- tetragonal Pb(OH)4 (#80): r2SCAN+rVV10 formation energy -1.0 eV atom⁻¹
- orthorhombic TeOF2 (#29): r2SCAN+D4 theoretical direct gap Eg^dir 3.91 eV
- NaCl-type barium sulfide: r2SCANh theoretical direct gap Eg^dir 3.28 eV, density ρ 4.24 g/cc, E_hull (compound itself excluded from the hull) -339 meV per atom; vs experiment: smallest direct gap 3.94 eV (NaCl structure, 2 K, at X), density 4.25 g/cm³
- CoCO3 (R-3c): r2SCAN+U largest altermagnetic band splitting 0.33 eV, average AM spin splitting 0.050 eV, E(lowest non-altermagnetic order) − E(lowest altermagnetic order) 2.6 meV per magnetic atom
- orthorhombic PtAu8In (#65): r2SCAN shear modulus G 25 GPa, modulus of elasticity in tension 72 GPa
- β-ferric oxyhydroxide (#87): PBE theoretical direct gap Eg^dir 0.69 eV
- Zn(OH)2 (Pmn21): HSE06 theoretical direct gap Eg^dir 4.17 eV
- tetragonal Cs5(N3)Se2 (#140): a fit to the RPA's screening (on r2SCAN's bands) reciprocal screening length 1.06 Å⁻¹
- tetragonal NaTlHfF6 (#129): r2SCAN density ρ 5.40 g/cc, E_hull (compound itself excluded from the hull) 12 meV per atom, cohesive energy per atom 5.05 eV atom⁻¹
- triclinic lithium sodium carbonate (#1): r2SCAN high-frequency dielectric constant ε∞ (r2SCAN) 2.27
- monoclinic RbPdAuCl4 (#14): r2SCAN+rVV10 formation energy -1.0 eV atom⁻¹
- La2Ir2Zn (P4/mbm): r2SCAN volume per atom 23 A^3/atom
- orthorhombic SnTaS3 (#62): r2SCAN+rVV10 density ρ 6.09 g/cc, E_hull (compound itself excluded from the hull) 61 meV per atom, cohesive energy per atom 5.08 eV atom⁻¹, DOS at EF 0.37 per eV per atom
- tetragonal KAgHgS2 (#119): HSE06 theoretical direct gap Eg^dir 1.22 eV
- tetragonal Ba2MnF6 (#139): r2SCAN+U largest local moment 4.17 μ_B, Js 0.00 T, energetic preference for ferromagnetism over the lowest-lying alternative ordering -27 meV per magnetic atom
- orthorhombic Cs2PtPo2 (#71): r2SCAN+rVV10 volume per atom 40 A^3/atom